Simulation summary

We ran PBE+D3(BJ) on a sheet of 1T-SnSe2 [P-3m1] (1 layer) and found that its electron affinity χ is 5.2 eV. Experimentally, SnSe2 (P-3m1) has an electron affinity of 5.18 eV (n-type).
We ran r²SCAN on the (100) surface of ZrTiO4 [Pmn21] (5.8 Å film) and found that its electron affinity χ is 3.2 eV.
We ran HSE06@PBE on an ordered In0.25Al0.75As(010) slab [Cm, no. 8] (8.2 Å thick film) and found that its electron affinity χ is 3.9 eV.
When a free-standing 2D crystal of ordered Sb2Se1.5S1.5 is calculated with SCAN, the electron affinity χ is 4.4 eV.